## CdZn₂BiSb (P3m1), 1 + 1 superlattice
LDA results
remark: doubtful: it includes the strain energy of another functional's geometry
formation energy from the elements: 0.12 eV per atom

## LiCu₂Pd₂In (Imm2), 1 + 1 superlattice
r2SCAN results
volume per atom: 15.4 Å³ per atom